{"compound": "Ag3 Sn1", "space_group": "Pmmn", "system": "slip along [100] on the (010) plane, interplanar spacing at the slip plane 2.40 Å, lattice parameters b < c < a", "method": "PBEsol on r2SCAN geometries", "remark": "not checked against measurements", "γ_us (normal and lateral relaxation) [mJ/m²]": 271}
{"compound": "4H-silicon carbide", "system": "interstitial nickel atom, total magnetization (μB): 1 for q = +1, 0 for q = 0", "method": "HSE06 hybrid DFT", "remark": "the carrier changes its orbital on the way; from an extrapolated curve; such barriers missed their lab check, and real ones can be far lower", "classical hole capture barrier at charge 0 from the configuration coordinate diagram [eV]": 0.07}
{"compound": "antipolar orthorhombic Pbca Hf₀.₂₅Zr₀.₇₅O₂", "system": "cell and ions relaxed to zero stress, single Zr₂₄Hf₈O₆₄ SQS cell", "method": "r2SCAN+rVV10", "effective coordination of Hf atoms": 6.9, "mean bond length around Hf [angstrom]": 2.137, "effective coordination of Zr atoms": 6.8, "mean bond length around Zr [angstrom]": 2.149, "effective coordination of O atoms": 3.5, "mean bond length around O [angstrom]": 2.144}
{"compound": "dissociative ionization of gaseous ClO by electron impact to give O + Cl⁺ + 2 e⁻", "method": "B2GP-PLYP-D3(BJ)//ωB97X-D3(BJ)", "remark": "not checked against measurements", "thermochemical threshold E_th(0 K) [eV]": 15.41}